Calculations on a two-atom system of uncharged O and Co in free space (lowest-energy electronic solution found, vs. two non-interacting atoms) with scalar-relativistic PBE0 (remark: not checked against measurements) yield an interaction energy (0.125 Å apart) of 10449.9 eV, an interaction energy (0.15 Å apart) of 7559.1 eV, an interaction energy (0.2 Å apart) of 4285.7 eV, an interaction energy (0.25 Å apart) of 2647.7 eV, an interaction energy (0.3 Å apart) of 1756.7 eV and an interaction energy (0.35 Å apart) of 1224.7 eV.
With scalar-relativistic CCSD(T), we obtain for an isolated pair of neutral Mn and Ba atoms (lowest electronic state found, relative to the separate atoms) (remark: not checked against measurements) an interaction energy (1.6 Å apart) of 12.30 eV, an interaction energy (1.8 Å apart) of 5.730 eV, an interaction energy (2.4 Å apart) of 1.585 eV and an interaction energy (2.6 Å apart) of 1.331 eV.
Calculations on a two-atom system of uncharged Se and Cd in free space (lowest-energy electronic solution found, vs. two non-interacting atoms) with scalar-relativistic CCSD(T) (remark: not checked against measurements) yield an interaction energy (2.4 Å apart) of -0.732 eV.
Calculations on a two-atom system of uncharged He and Mg in free space (lowest-energy electronic solution found, vs. two non-interacting atoms) with scalar-relativistic CCSD(T) (remark: not checked against measurements) yield an interaction energy (1.2 Å apart) of 4.990 eV, an interaction energy (1.3 Å apart) of 3.557 eV, an interaction energy (1.4 Å apart) of 2.632 eV, an interaction energy (1.5 Å apart) of 2.018 eV, an interaction energy (1.6 Å apart) of 1.594 eV and an interaction energy (1.8 Å apart) of 1.054 eV.
Calculations on a two-atom system of uncharged K and Sc in free space (lowest-energy electronic solution found, vs. two non-interacting atoms) with scalar-relativistic r2SCAN (remark: not checked against measurements) yield an interaction energy (1.1 Å apart) of 62.01 eV, an interaction energy (1.2 Å apart) of 43.16 eV, an interaction energy (1.3 Å apart) of 30.35 eV, an interaction energy (1.4 Å apart) of 21.31 eV, an interaction energy (1.5 Å apart) of 14.93 eV and an interaction energy (1.6 Å apart) of 10.44 eV.
Calculations on a two-atom system of uncharged Lu and Os in free space (lowest-energy electronic solution found, vs. two non-interacting atoms) with scalar-relativistic LDA (remark: not checked against measurements) yield an interaction energy (0.45 Å apart) of 7136.6 eV, an interaction energy (0.5 Å apart) of 5014.5 eV, an interaction energy (0.6 Å apart) of 2539.0 eV, an interaction energy (0.7 Å apart) of 1359.7 eV, an interaction energy (0.8 Å apart) of 762.3 eV and an interaction energy (0.9 Å apart) of 437.2 eV.
With scalar-relativistic ωB97M-V, we obtain for a two-atom system of uncharged Ni and Hf in free space (lowest-energy electronic solution found, vs. two non-interacting atoms) (remark: not checked against measurements; lacks spin-orbit coupling, which matters here) an interaction energy (1 Å apart) of 130.3 eV, an interaction energy (1.1 Å apart) of 77.38 eV, an interaction energy (1.2 Å apart) of 45.68 eV, an interaction energy (1.3 Å apart) of 26.60 eV, an interaction energy (1.4 Å apart) of 15.07 eV and an interaction energy (1.5 Å apart) of 8.180 eV.
Calculations on an isolated pair of neutral Mn and Ir atoms (lowest electronic state found, relative to the separate atoms) with scalar-relativistic r2SCAN (remark: not checked against measurements; lacks spin-orbit coupling, which matters here) yield an interaction energy (1.6 Å apart) of 3.295 eV, an interaction energy (1.8 Å apart) of -0.922 eV and an interaction energy (2 Å apart) of -2.422 eV.